Computed values

With r²SCAN, we obtain for cubic MnSr₂SO₆ (Fm3̄m) (remark: not the ground state; doubtful) a hole effective mass (harmonic mean over directions) of 0.952 mₑ.